When a neutral Ba vacancy in BaLaCuS2Se [Cmcm] (36-atom cell, from the pure elements) is calculated with PET-OMat-S (machine-learned potential), the defect formation enthalpy ΔH_f is 5.2 eV. We ran r2SCAN+rVV10 on a neutral Se-on-As antisite in a sheet of MnAsSe₄ (pure-element reservoirs, 36-atom supercell) (remark: doubtful: it includes the strain energy of another functional's geometry) and found that its defect formation enthalpy ΔH_f is 0.7 eV. When a neutral vacancy on the Mg sublattice (site 2 of 3) in Sc₂Mg₃SiO₈ [Cm] (pure-element reservoirs, 28-atom supercell) is calculated with N12 (remark: doubtful: it includes the strain energy of another functional's geometry), the defect formation enthalpy ΔH_f is 8.4 eV. When a neutral vacancy on the Al sublattice in Al₂Cu₂PdFeHf₂ [Pmm2] (pure-element reservoirs, 32-atom supercell) is calculated with MACE-MPA-0 (machine-learned potential), the defect formation enthalpy ΔH_f is 2.9 eV.